Relaxed structures from a DFT study of an adlayer of CH3 on Ir(100)

They can include metastable forms and reference structures, such as a clean host or a free molecule. Learned potentials proposed many of the starting structures, and made any amorphous part.

A slab (C10H30Ir80), relaxed in rev-vdW-DF2 with the first 48 atoms held:
120
Lattice="10.9144 0 0 0 10.9144 0 0 0 25" pbc="T T F"
Ir 0 0 6
Ir 2.729 0 6
Ir 5.457 0 6
Ir 8.186 0 6
Ir 0 2.729 6
Ir 2.729 2.729 6
Ir 5.457 2.729 6
Ir 8.186 2.729 6
Ir 0 5.457 6
Ir 2.729 5.457 6
Ir 5.457 5.457 6
Ir 8.186 5.457 6
Ir 0 8.186 6
Ir 2.729 8.186 6
Ir 5.457 8.186 6
Ir 8.186 8.186 6
Ir 1.364 1.364 7.929
Ir 4.093 1.364 7.929
Ir 6.822 1.364 7.929
Ir 9.55 1.364 7.929
Ir 1.364 4.093 7.929
Ir 4.093 4.093 7.929
Ir 6.822 4.093 7.929
Ir 9.55 4.093 7.929
Ir 1.364 6.822 7.929
Ir 4.093 6.822 7.929
Ir 6.822 6.822 7.929
Ir 9.55 6.822 7.929
Ir 1.364 9.55 7.929
Ir 4.093 9.55 7.929
Ir 6.822 9.55 7.929
Ir 9.55 9.55 7.929
Ir 0 0 9.859
Ir 2.729 0 9.859
Ir 5.457 0 9.859
Ir 8.186 0 9.859
Ir 0 2.729 9.859
Ir 2.729 2.729 9.859
Ir 5.457 2.729 9.859
Ir 8.186 2.729 9.859
Ir 0 5.457 9.859
Ir 2.729 5.457 9.859
Ir 5.457 5.457 9.859
Ir 8.186 5.457 9.859
Ir 0 8.186 9.859
Ir 2.729 8.186 9.859
Ir 5.457 8.186 9.859
Ir 8.186 8.186 9.859
Ir 1.352 1.351 11.85
Ir 4.093 1.359 11.821
Ir 6.815 1.369 11.81
Ir 9.554 1.358 11.835
Ir 1.367 4.086 11.806
Ir 4.087 4.091 11.798
Ir 6.813 4.101 11.803
Ir 9.551 4.094 11.807
Ir 1.362 6.824 11.809
Ir 4.096 6.823 11.802
Ir 6.832 6.827 11.843
Ir 9.544 6.832 11.842
Ir 6.832 9.53 11.841
Ir 4.105 9.562 11.831
Ir 9.553 9.542 11.866
Ir 1.351 9.566 11.853
Ir 2.73 2.73 13.601
Ir 8.181 2.729 13.594
Ir 0.004 5.457 13.596
Ir 5.451 5.455 13.595
Ir 2.739 8.179 13.6
Ir 2.743 0.007 13.718
Ir 5.431 0.005 13.662
Ir 8.154 0.01 13.667
Ir 10.865 0.025 13.742
Ir 0.007 2.771 13.695
Ir 5.439 2.768 13.695
Ir 2.741 5.44 13.694
Ir 8.177 5.414 13.692
Ir 0.048 8.161 13.703
Ir 5.424 8.162 13.703
Ir 8.204 8.16 13.74
C 7.087 0.141 15.481
H 5.936 0.27 15.518
C 0.573 7.896 15.738
C 10.473 0.197 15.81
C 5.321 2.935 15.796
C 0.105 3.215 15.76
C 8.103 4.982 15.76
C 2.819 5.292 15.794
C 5.062 8.085 15.783
C 8.37 8.06 15.834
C 2.871 10.901 15.825
H 1.66 7.924 15.922
H 9.753 0.985 16.041
H 7.408 1.055 15.997
H 7.947 3.915 15.974
H 0.313 4.274 15.97
H 3.991 8.118 16.032
H 5.137 3.973 16.098
H 2.82 4.238 16.104
H 0.208 6.917 16.084
H 9.063 7.277 16.139
H 7.268 10.165 16.089
H 2.544 0.964 16.209
H 4.501 2.304 16.169
H 0.911 2.612 16.203
H 6.266 2.607 16.248
H 10.06 2.95 16.222
H 9.054 5.289 16.216
H 7.272 5.549 16.204
H 1.949 5.792 16.237
H 3.733 5.774 16.165
H 5.478 7.148 16.182
H 8.742 9.016 16.215
H 2.217 10.113 16.22
H 10.077 10.165 16.187
H 3.896 10.713 16.17
H 0.509 0.421 16.305
H 7.386 7.851 16.261
H 0.101 8.688 16.327
H 5.555 8.941 16.264

A slab (C12H36Ir80), relaxed in rev-vdW-DF2 with the first 48 atoms held:
128
Lattice="10.9144 0 0 0 10.9144 0 0 0 25" pbc="T T F"
Ir 0 0 6
Ir 2.729 0 6
Ir 5.457 0 6
Ir 8.186 0 6
Ir 0 2.729 6
Ir 2.729 2.729 6
Ir 5.457 2.729 6
Ir 8.186 2.729 6
Ir 0 5.457 6
Ir 2.729 5.457 6
Ir 5.457 5.457 6
Ir 8.186 5.457 6
Ir 0 8.186 6
Ir 2.729 8.186 6
Ir 5.457 8.186 6
Ir 8.186 8.186 6
Ir 1.364 1.364 7.929
Ir 4.093 1.364 7.929
Ir 6.822 1.364 7.929
Ir 9.55 1.364 7.929
Ir 1.364 4.093 7.929
Ir 4.093 4.093 7.929
Ir 6.822 4.093 7.929
Ir 9.55 4.093 7.929
Ir 1.364 6.822 7.929
Ir 4.093 6.822 7.929
Ir 6.822 6.822 7.929
Ir 9.55 6.822 7.929
Ir 1.364 9.55 7.929
Ir 4.093 9.55 7.929
Ir 6.822 9.55 7.929
Ir 9.55 9.55 7.929
Ir 0 0 9.859
Ir 2.729 0 9.859
Ir 5.457 0 9.859
Ir 8.186 0 9.859
Ir 0 2.729 9.859
Ir 2.729 2.729 9.859
Ir 5.457 2.729 9.859
Ir 8.186 2.729 9.859
Ir 0 5.457 9.859
Ir 2.729 5.457 9.859
Ir 5.457 5.457 9.859
Ir 8.186 5.457 9.859
Ir 0 8.186 9.859
Ir 2.729 8.186 9.859
Ir 5.457 8.186 9.859
Ir 8.186 8.186 9.859
Ir 9.548 1.349 11.826
Ir 1.364 1.359 11.824
Ir 4.091 1.379 11.826
Ir 6.821 1.369 11.824
Ir 1.364 4.097 11.824
Ir 4.091 4.077 11.826
Ir 6.821 4.088 11.824
Ir 9.548 4.108 11.826
Ir 1.364 6.817 11.824
Ir 4.091 6.837 11.826
Ir 6.821 6.826 11.824
Ir 9.548 6.806 11.826
Ir 4.091 9.535 11.826
Ir 6.821 9.546 11.824
Ir 1.364 9.554 11.824
Ir 9.548 9.566 11.826
Ir 2.705 -0.001 13.645
Ir 8.162 2.729 13.645
Ir 2.705 5.457 13.643
Ir 8.162 8.186 13.643
Ir 0.025 0 13.706
Ir 5.435 0 13.654
Ir 8.137 0.001 13.717
Ir 2.68 2.727 13.717
Ir 5.483 2.728 13.706
Ir 10.892 2.728 13.654
Ir 0.026 5.457 13.706
Ir 5.435 5.457 13.654
Ir 8.137 5.457 13.718
Ir 2.68 8.185 13.717
Ir 5.483 8.186 13.706
Ir 10.893 8.185 13.654
C 4.309 0.001 15.423
C 9.766 2.728 15.422
C 4.307 5.458 15.42
C 9.764 8.184 15.42
H 8.595 2.734 15.462
H 3.136 5.445 15.46
H 8.594 8.194 15.461
H 3.138 10.905 15.463
C 0.364 0.002 15.794
C 2.44 2.729 15.815
C 5.821 2.726 15.795
C 0.363 5.459 15.795
C 7.897 5.458 15.816
C 2.44 8.184 15.816
C 5.82 8.182 15.795
C 7.898 10.913 15.815
H 4.529 0.904 15.991
H 9.988 1.825 15.991
H 9.998 3.626 15.995
H 4.541 4.561 15.993
H 4.525 6.362 15.987
H 9.984 7.28 15.987
H 9.998 9.081 15.994
H 4.542 10.018 15.995
H 0.917 0.891 16.106
H 6.374 1.837 16.107
H 1.384 2.739 16.101
H 6.386 3.607 16.107
H 0.933 4.582 16.108
H 6.84 5.443 16.102
H 0.912 6.351 16.105
H 6.367 7.29 16.106
H 1.383 8.2 16.102
H 6.392 9.059 16.108
H 0.928 10.035 16.108
H 6.841 10.904 16.102
H 8.354 0.889 16.26
H 2.896 1.838 16.26
H 4.85 2.732 16.305
H 2.913 3.612 16.258
H 8.376 4.58 16.262
H 10.306 5.449 16.305
H 8.346 6.354 16.258
H 2.887 7.287 16.257
H 4.849 8.195 16.305
H 2.92 9.06 16.263
H 8.369 10.029 16.257
H 10.307 10.91 16.304

A slab (C12H36Ir80), relaxed in rev-vdW-DF2 with the first 48 atoms held:
128
Lattice="10.9144 0 0 0 10.9144 0 0 0 25" pbc="T T F"
Ir 0 0 6
Ir 2.729 0 6
Ir 5.457 0 6
Ir 8.186 0 6
Ir 0 2.729 6
Ir 2.729 2.729 6
Ir 5.457 2.729 6
Ir 8.186 2.729 6
Ir 0 5.457 6
Ir 2.729 5.457 6
Ir 5.457 5.457 6
Ir 8.186 5.457 6
Ir 0 8.186 6
Ir 2.729 8.186 6
Ir 5.457 8.186 6
Ir 8.186 8.186 6
Ir 1.364 1.364 7.929
Ir 4.093 1.364 7.929
Ir 6.822 1.364 7.929
Ir 9.55 1.364 7.929
Ir 1.364 4.093 7.929
Ir 4.093 4.093 7.929
Ir 6.822 4.093 7.929
Ir 9.55 4.093 7.929
Ir 1.364 6.822 7.929
Ir 4.093 6.822 7.929
Ir 6.822 6.822 7.929
Ir 9.55 6.822 7.929
Ir 1.364 9.55 7.929
Ir 4.093 9.55 7.929
Ir 6.822 9.55 7.929
Ir 9.55 9.55 7.929
Ir 0 0 9.859
Ir 2.729 0 9.859
Ir 5.457 0 9.859
Ir 8.186 0 9.859
Ir 0 2.729 9.859
Ir 2.729 2.729 9.859
Ir 5.457 2.729 9.859
Ir 8.186 2.729 9.859
Ir 0 5.457 9.859
Ir 2.729 5.457 9.859
Ir 5.457 5.457 9.859
Ir 8.186 5.457 9.859
Ir 0 8.186 9.859
Ir 2.729 8.186 9.859
Ir 5.457 8.186 9.859
Ir 8.186 8.186 9.859
Ir 4.11 1.349 11.83
Ir 1.375 1.366 11.806
Ir 6.826 1.362 11.844
Ir 9.529 1.379 11.819
Ir 1.354 4.091 11.806
Ir 4.114 4.079 11.819
Ir 6.816 4.095 11.844
Ir 9.533 4.109 11.83
Ir 1.359 6.819 11.844
Ir 4.075 6.806 11.83
Ir 6.811 6.823 11.806
Ir 9.571 6.836 11.819
Ir 4.072 9.536 11.819
Ir 6.832 9.549 11.806
Ir 1.369 9.553 11.844
Ir 9.568 9.566 11.83
Ir 5.457 0.005 13.642
Ir 2.732 2.735 13.643
Ir 10.911 2.722 13.643
Ir 2.729 5.462 13.642
Ir 8.186 5.453 13.642
Ir 5.454 8.192 13.643
Ir 8.189 8.18 13.643
Ir -0.001 10.91 13.642
Ir 2.736 0.025 13.716
Ir 5.459 2.691 13.712
Ir 8.184 2.767 13.712
Ir 10.907 5.433 13.715
Ir 5.449 5.482 13.716
Ir 2.726 8.148 13.712
Ir 0.002 8.224 13.712
Ir 8.194 10.89 13.715
C 0.06 1.645 15.437
C 2.668 3.813 15.437
C 8.126 7.102 15.437
C 5.517 9.271 15.437
H 0.084 0.482 15.477
H 2.645 4.976 15.477
H 8.103 5.939 15.477
H 5.541 10.434 15.477
C 2.752 0.18 15.817
C 5.4 2.304 15.786
C 8.243 3.153 15.786
C 10.891 5.278 15.817
C 5.434 5.637 15.817
C 2.785 7.761 15.786
C 10.857 8.611 15.786
C 8.209 10.735 15.817
H 0.973 1.878 15.989
H 10.086 1.873 16.026
H 1.755 3.58 15.988
H 3.557 3.585 16.026
H 7.212 7.335 15.988
H 9.014 7.331 16.027
H 4.628 9.042 16.026
H 6.431 9.037 15.988
H 2.713 1.223 16.149
H 6.246 1.688 16.097
H 4.479 1.797 16.073
H 9.164 3.661 16.073
H 7.397 3.769 16.097
H 0.015 4.235 16.149
H 5.472 6.68 16.149
H 1.94 7.146 16.097
H 3.707 7.254 16.073
H 9.936 9.118 16.073
H 0.789 9.226 16.097
H 8.171 9.692 16.149
H 7.339 0.337 16.239
H 9.113 0.269 16.239
H 6.304 5.121 16.239
H 4.53 5.188 16.239
H 9.987 5.727 16.239
H 0.847 5.794 16.239
H 1.881 10.578 16.239
H 3.656 10.646 16.239
H 8.171 2.195 16.311
H 5.472 3.263 16.311
H 0.015 7.652 16.311
H 2.714 8.72 16.311

A slab (C12H36Ir80), relaxed in rev-vdW-DF2 with the first 48 atoms held:
128
Lattice="10.9144 0 0 0 10.9144 0 0 0 25" pbc="T T F"
Ir 0 0 6
Ir 2.729 0 6
Ir 5.457 0 6
Ir 8.186 0 6
Ir 0 2.729 6
Ir 2.729 2.729 6
Ir 5.457 2.729 6
Ir 8.186 2.729 6
Ir 0 5.457 6
Ir 2.729 5.457 6
Ir 5.457 5.457 6
Ir 8.186 5.457 6
Ir 0 8.186 6
Ir 2.729 8.186 6
Ir 5.457 8.186 6
Ir 8.186 8.186 6
Ir 1.364 1.364 7.929
Ir 4.093 1.364 7.929
Ir 6.822 1.364 7.929
Ir 9.55 1.364 7.929
Ir 1.364 4.093 7.929
Ir 4.093 4.093 7.929
Ir 6.822 4.093 7.929
Ir 9.55 4.093 7.929
Ir 1.364 6.822 7.929
Ir 4.093 6.822 7.929
Ir 6.822 6.822 7.929
Ir 9.55 6.822 7.929
Ir 1.364 9.55 7.929
Ir 4.093 9.55 7.929
Ir 6.822 9.55 7.929
Ir 9.55 9.55 7.929
Ir 0 0 9.859
Ir 2.729 0 9.859
Ir 5.457 0 9.859
Ir 8.186 0 9.859
Ir 0 2.729 9.859
Ir 2.729 2.729 9.859
Ir 5.457 2.729 9.859
Ir 8.186 2.729 9.859
Ir 0 5.457 9.859
Ir 2.729 5.457 9.859
Ir 5.457 5.457 9.859
Ir 8.186 5.457 9.859
Ir 0 8.186 9.859
Ir 2.729 8.186 9.859
Ir 5.457 8.186 9.859
Ir 8.186 8.186 9.859
Ir 1.354 1.358 11.802
Ir 4.104 1.358 11.802
Ir 6.832 1.375 11.824
Ir 9.54 1.375 11.824
Ir 6.8 4.102 11.825
Ir 9.572 4.102 11.825
Ir 1.372 6.815 11.841
Ir 4.085 6.815 11.842
Ir 6.812 6.828 11.829
Ir 9.56 6.828 11.829
Ir 1.368 9.543 11.806
Ir 4.09 9.543 11.806
Ir 6.838 9.555 11.82
Ir 9.534 9.555 11.82
Ir 1.366 4.086 11.851
Ir 4.092 4.086 11.851
Ir 2.729 0.002 13.638
Ir 2.729 2.721 13.637
Ir 8.186 2.711 13.645
Ir 8.186 5.445 13.65
Ir 5.46 8.176 13.64
Ir 10.912 8.176 13.64
Ir 5.46 10.9 13.646
Ir 10.912 10.9 13.646
Ir 8.186 0.034 13.704
Ir 0.002 2.69 13.717
Ir 5.456 2.691 13.717
Ir 2.729 5.415 13.717
Ir 0.002 5.491 13.711
Ir 5.456 5.491 13.711
Ir 2.729 8.201 13.714
Ir 8.186 8.153 13.713
C 8.187 4.306 15.408
C 0.053 9.825 15.444
C 5.407 9.826 15.445
C 2.73 1.023 15.469
H 2.729 2.175 15.51
H 8.186 3.132 15.45
H 0.051 8.664 15.484
H 5.409 8.665 15.485
C 8.187 0.395 15.789
C 0.012 2.496 15.818
C 5.447 2.497 15.818
C 2.73 4.978 15.777
C 5.528 5.87 15.786
C 10.846 5.869 15.787
C 8.187 7.968 15.812
C 2.73 8.31 15.819
H 1.828 0.782 16.039
H 3.633 0.783 16.037
H 7.288 4.53 15.979
H 9.087 4.528 15.978
H 0.972 10.045 15.991
H 4.488 10.047 15.993
H 6.292 10.073 16.034
H 10.083 10.072 16.035
H 7.302 0.958 16.096
H 9.073 0.957 16.095
H 0.023 1.446 16.128
H 5.438 1.447 16.128
H 1.844 4.414 16.061
H 3.617 4.414 16.06
H 6.447 6.382 16.072
H 9.928 6.381 16.073
H 0.781 6.476 16.102
H 4.678 6.477 16.102
H 8.187 6.92 16.126
H 0.902 2.977 16.241
H 4.557 2.977 16.242
H 1.843 7.816 16.229
H 3.617 7.815 16.228
H 7.298 8.442 16.241
H 9.076 8.442 16.241
H 2.73 9.346 16.174
H 6.332 2.965 16.26
H 10.042 2.962 16.261
H 5.464 4.91 16.311
H 10.911 4.909 16.311
H 2.73 5.928 16.323
H 8.187 10.341 16.303

A slab (C12H36Ir80), relaxed in rev-vdW-DF2 with the first 48 atoms held:
128
Lattice="10.9144 0 0 0 10.9144 0 0 0 25" pbc="T T F"
Ir 0 0 6
Ir 2.729 0 6
Ir 5.457 0 6
Ir 8.186 0 6
Ir 0 2.729 6
Ir 2.729 2.729 6
Ir 5.457 2.729 6
Ir 8.186 2.729 6
Ir 0 5.457 6
Ir 2.729 5.457 6
Ir 5.457 5.457 6
Ir 8.186 5.457 6
Ir 0 8.186 6
Ir 2.729 8.186 6
Ir 5.457 8.186 6
Ir 8.186 8.186 6
Ir 1.364 1.364 7.929
Ir 4.093 1.364 7.929
Ir 6.822 1.364 7.929
Ir 9.55 1.364 7.929
Ir 1.364 4.093 7.929
Ir 4.093 4.093 7.929
Ir 6.822 4.093 7.929
Ir 9.55 4.093 7.929
Ir 1.364 6.822 7.929
Ir 4.093 6.822 7.929
Ir 6.822 6.822 7.929
Ir 9.55 6.822 7.929
Ir 1.364 9.55 7.929
Ir 4.093 9.55 7.929
Ir 6.822 9.55 7.929
Ir 9.55 9.55 7.929
Ir 0 0 9.859
Ir 2.729 0 9.859
Ir 5.457 0 9.859
Ir 8.186 0 9.859
Ir 0 2.729 9.859
Ir 2.729 2.729 9.859
Ir 5.457 2.729 9.859
Ir 8.186 2.729 9.859
Ir 0 5.457 9.859
Ir 2.729 5.457 9.859
Ir 5.457 5.457 9.859
Ir 8.186 5.457 9.859
Ir 0 8.186 9.859
Ir 2.729 8.186 9.859
Ir 5.457 8.186 9.859
Ir 8.186 8.186 9.859
Ir 1.366 1.356 11.839
Ir 4.078 1.375 11.834
Ir 6.829 1.373 11.805
Ir 9.558 1.351 11.822
Ir 1.366 4.093 11.83
Ir 4.092 4.075 11.826
Ir 6.822 4.092 11.819
Ir 9.547 4.108 11.824
Ir 1.366 6.821 11.83
Ir 4.092 6.839 11.826
Ir 6.821 6.821 11.819
Ir 9.547 6.806 11.824
Ir 4.078 9.539 11.834
Ir 6.829 9.54 11.806
Ir 1.367 9.558 11.839
Ir 9.557 9.563 11.822
Ir 5.479 0 13.577
Ir 8.152 2.73 13.645
Ir 2.703 5.457 13.64
Ir 8.151 8.183 13.645
Ir 0.032 -0.001 13.714
Ir 2.793 0 13.696
Ir 2.677 2.731 13.722
Ir 5.479 2.715 13.703
Ir 10.884 2.728 13.655
Ir 0.015 5.457 13.703
Ir 5.435 5.457 13.654
Ir 8.127 5.457 13.714
Ir 2.676 8.183 13.723
Ir 5.478 8.199 13.703
Ir 10.884 8.186 13.654
Ir 8.159 10.913 13.695
H 8.545 2.709 15.45
C 9.723 2.721 15.407
C 4.318 5.456 15.422
H 8.547 8.179 15.45
C 9.725 8.19 15.406
H 3.149 5.467 15.451
C 3.633 0.004 15.656
C 5.74 2.662 15.799
C 2.36 2.826 15.809
C 0.287 5.45 15.795
C 7.839 5.458 15.81
C 2.352 8.091 15.81
C 5.728 8.261 15.8
C 0.311 10.911 15.806
C 7.838 10.909 15.779
H 4.244 0.88 15.867
H 4.221 10.029 15.878
H 6.767 0.008 16.016
H 9.945 1.821 15.979
H 9.933 3.622 15.981
H 4.529 4.55 15.991
H 4.542 6.357 15.994
H 9.949 7.293 15.983
H 9.935 9.094 15.976
H 0.865 0.882 16.127
H 6.232 1.743 16.125
H 1.304 2.704 16.073
H 6.351 3.51 16.125
H 0.825 4.559 16.12
H 6.779 5.471 16.082
H 0.848 6.326 16.124
H 6.355 7.426 16.13
H 1.29 8.167 16.067
H 6.199 9.19 16.125
H 0.864 10.024 16.125
H 8.289 0.875 16.249
H 2.693 3.784 16.218
H 2.727 7.153 16.229
H 8.263 10.012 16.242
H 2.752 0.02 16.314
H 2.921 2.03 16.3
H 4.762 2.722 16.289
H 8.285 4.563 16.258
H 10.216 5.461 16.275
H 8.309 6.338 16.261
H 4.748 8.183 16.284
H 2.872 8.917 16.296
H 10.242 10.912 16.291

A slab (C13H39Ir80), relaxed in rev-vdW-DF2 with the first 48 atoms held:
132
Lattice="10.9144 0 0 0 10.9144 0 0 0 25" pbc="T T F"
Ir 0 0 6
Ir 2.729 0 6
Ir 5.457 0 6
Ir 8.186 0 6
Ir 0 2.729 6
Ir 2.729 2.729 6
Ir 5.457 2.729 6
Ir 8.186 2.729 6
Ir 0 5.457 6
Ir 2.729 5.457 6
Ir 5.457 5.457 6
Ir 8.186 5.457 6
Ir 0 8.186 6
Ir 2.729 8.186 6
Ir 5.457 8.186 6
Ir 8.186 8.186 6
Ir 1.364 1.364 7.929
Ir 4.093 1.364 7.929
Ir 6.822 1.364 7.929
Ir 9.55 1.364 7.929
Ir 1.364 4.093 7.929
Ir 4.093 4.093 7.929
Ir 6.822 4.093 7.929
Ir 9.55 4.093 7.929
Ir 1.364 6.822 7.929
Ir 4.093 6.822 7.929
Ir 6.822 6.822 7.929
Ir 9.55 6.822 7.929
Ir 1.364 9.55 7.929
Ir 4.093 9.55 7.929
Ir 6.822 9.55 7.929
Ir 9.55 9.55 7.929
Ir 0 0 9.859
Ir 2.729 0 9.859
Ir 5.457 0 9.859
Ir 8.186 0 9.859
Ir 0 2.729 9.859
Ir 2.729 2.729 9.859
Ir 5.457 2.729 9.859
Ir 8.186 2.729 9.859
Ir 0 5.457 9.859
Ir 2.729 5.457 9.859
Ir 5.457 5.457 9.859
Ir 8.186 5.457 9.859
Ir 0 8.186 9.859
Ir 2.729 8.186 9.859
Ir 5.457 8.186 9.859
Ir 8.186 8.186 9.859
Ir 1.357 1.373 11.818
Ir 4.1 1.373 11.817
Ir 6.811 1.357 11.819
Ir 9.561 1.357 11.819
Ir 6.807 4.107 11.828
Ir 9.564 4.107 11.829
Ir 1.363 6.811 11.84
Ir 4.094 6.812 11.841
Ir 6.833 6.819 11.826
Ir 9.539 6.818 11.826
Ir 1.353 9.534 11.801
Ir 4.104 9.534 11.801
Ir 6.836 9.567 11.826
Ir 9.535 9.567 11.826
Ir 1.366 4.094 11.854
Ir 4.092 4.094 11.853
Ir 8.186 2.735 13.565
Ir 0.025 8.187 13.627
Ir 5.434 8.187 13.627
Ir 2.728 10.886 13.567
Ir 8.186 0.067 13.698
Ir 2.73 2.67 13.683
Ir 5.489 2.723 13.696
Ir 10.884 2.723 13.697
Ir 2.728 5.407 13.72
Ir 8.184 5.429 13.704
Ir 0.006 5.487 13.708
Ir 5.45 5.489 13.708
Ir 2.727 8.193 13.694
Ir 0.04 10.901 13.696
Ir 5.416 10.901 13.696
Ir 8.186 8.218 13.786
C 6.914 8.394 15.444
C 9.47 8.382 15.434
H 10.622 8.233 15.451
H 5.764 8.263 15.46
C 8.186 0.536 15.749
C 2.74 2.04 15.688
H 2.732 0.947 15.786
C 5.82 2.718 15.762
C 10.582 2.726 15.765
C 2.728 4.98 15.776
C 8.172 5.127 15.774
C 0.073 5.863 15.773
C 5.369 5.886 15.768
C 2.716 8.377 15.792
C 5.04 10.644 15.764
C 0.402 10.656 15.768
H 7.04 9.373 15.889
H 9.361 9.36 15.884
H 7.282 1.064 16.032
H 9.027 1.17 16.015
H 6.845 2.995 16.025
H 9.579 3.061 16.041
H 0.896 6.522 16.036
H 4.548 6.554 16.018
H 0.778 9.668 16.022
H 4.638 9.663 16.005
H 1.129 0.465 16.132
H 4.329 0.465 16.135
H 1.851 4.409 16.054
H 3.599 4.399 16.053
H 7.286 4.593 16.098
H 9.053 4.587 16.106
H 6.294 6.316 16.111
H 10.063 6.297 16.113
H 2.706 9.429 16.094
H 5.616 1.738 16.181
H 10.737 1.737 16.181
H 1.86 2.42 16.201
H 3.634 2.408 16.188
H 0.396 3.387 16.235
H 5.136 3.419 16.241
H 7.201 7.626 16.166
H 9.181 7.614 16.156
H 1.831 7.896 16.226
H 3.603 7.909 16.235
H 0.19 4.932 16.32
H 5.238 4.963 16.325
H 2.732 5.932 16.315
H 8.175 6.103 16.276
H 5.978 10.774 16.309
H 10.377 10.817 16.303
H 8.246 10.536 16.357

A slab (C13H39Ir80), relaxed in rev-vdW-DF2 with the first 48 atoms held:
132
Lattice="10.9144 0 0 0 10.9144 0 0 0 25" pbc="T T F"
Ir 0 0 6
Ir 2.729 0 6
Ir 5.457 0 6
Ir 8.186 0 6
Ir 0 2.729 6
Ir 2.729 2.729 6
Ir 5.457 2.729 6
Ir 8.186 2.729 6
Ir 0 5.457 6
Ir 2.729 5.457 6
Ir 5.457 5.457 6
Ir 8.186 5.457 6
Ir 0 8.186 6
Ir 2.729 8.186 6
Ir 5.457 8.186 6
Ir 8.186 8.186 6
Ir 1.364 1.364 7.929
Ir 4.093 1.364 7.929
Ir 6.822 1.364 7.929
Ir 9.55 1.364 7.929
Ir 1.364 4.093 7.929
Ir 4.093 4.093 7.929
Ir 6.822 4.093 7.929
Ir 9.55 4.093 7.929
Ir 1.364 6.822 7.929
Ir 4.093 6.822 7.929
Ir 6.822 6.822 7.929
Ir 9.55 6.822 7.929
Ir 1.364 9.55 7.929
Ir 4.093 9.55 7.929
Ir 6.822 9.55 7.929
Ir 9.55 9.55 7.929
Ir 0 0 9.859
Ir 2.729 0 9.859
Ir 5.457 0 9.859
Ir 8.186 0 9.859
Ir 0 2.729 9.859
Ir 2.729 2.729 9.859
Ir 5.457 2.729 9.859
Ir 8.186 2.729 9.859
Ir 0 5.457 9.859
Ir 2.729 5.457 9.859
Ir 5.457 5.457 9.859
Ir 8.186 5.457 9.859
Ir 0 8.186 9.859
Ir 2.729 8.186 9.859
Ir 5.457 8.186 9.859
Ir 8.186 8.186 9.859
Ir 1.357 1.373 11.817
Ir 4.101 1.372 11.817
Ir 6.811 1.357 11.819
Ir 9.561 1.357 11.819
Ir 6.807 4.107 11.829
Ir 9.565 4.106 11.829
Ir 1.363 6.811 11.841
Ir 4.094 6.811 11.841
Ir 6.833 6.819 11.826
Ir 9.538 6.819 11.826
Ir 1.353 9.534 11.801
Ir 4.104 9.534 11.801
Ir 6.836 9.566 11.826
Ir 9.536 9.567 11.826
Ir 1.365 4.094 11.853
Ir 4.092 4.094 11.853
Ir 8.186 2.735 13.566
Ir 0.024 8.187 13.627
Ir 5.433 8.187 13.628
Ir 2.729 10.886 13.568
Ir 8.186 0.067 13.698
Ir 2.729 2.67 13.681
Ir 5.489 2.723 13.697
Ir 10.884 2.723 13.697
Ir 2.728 5.405 13.72
Ir 8.185 5.429 13.704
Ir 0.006 5.487 13.708
Ir 5.45 5.488 13.708
Ir 2.728 8.192 13.694
Ir 0.04 10.901 13.697
Ir 5.417 10.9 13.697
Ir 8.186 8.218 13.786
C 6.911 8.387 15.44
C 9.466 8.384 15.438
H 10.617 8.239 15.455
H 5.759 8.251 15.456
C 8.186 0.536 15.749
C 2.735 2.027 15.682
H 2.733 0.932 15.775
C 5.81 2.72 15.764
C 10.577 2.722 15.765
C 2.726 4.971 15.775
C 8.178 5.127 15.774
C 0.076 5.866 15.772
C 5.369 5.876 15.771
C 2.723 8.373 15.793
C 0.406 10.649 15.767
C 5.049 10.645 15.767
H 7.033 9.365 15.889
H 9.352 9.362 15.887
H 7.302 1.1 16.026
H 9.049 1.136 16.021
H 6.827 3.019 16.031
H 9.57 3.046 16.04
H 0.9 6.526 16.032
H 4.547 6.541 16.023
H 0.79 9.664 16.015
H 4.654 9.662 16.011
H 1.127 0.462 16.135
H 4.334 0.462 16.138
H 1.851 4.396 16.05
H 3.599 4.392 16.051
H 7.292 4.593 16.099
H 9.059 4.587 16.104
H 6.293 6.308 16.115
H 10.067 6.301 16.112
H 2.721 9.425 16.096
H 5.625 1.736 16.18
H 10.742 1.734 16.18
H 1.851 2.398 16.194
H 3.625 2.395 16.186
H 0.384 3.39 16.237
H 5.108 3.405 16.241
H 7.197 7.617 16.16
H 9.177 7.616 16.159
H 1.837 7.896 16.229
H 3.608 7.899 16.233
H 0.194 4.937 16.32
H 5.242 4.95 16.322
H 2.728 5.922 16.317
H 8.18 6.103 16.277
H 5.989 10.783 16.307
H 10.381 10.799 16.305
H 8.207 10.535 16.357
